Computed values

Task: estimate the r2SCAN result for GdH3S3 in P63/m.
Answer: m_e* (∥ ab) 15 m_e and c-axis electron effective mass 12 m_e